Calculations on Ti4In3 (space group P6/mmm) with PBEsol yield a cell volume per atom of 19 Å³ per atom.
Calculations on Ca3SnSe4 (space group P4/mmm) with r2SCAN yield a cell volume per atom of 27 Å³ per atom.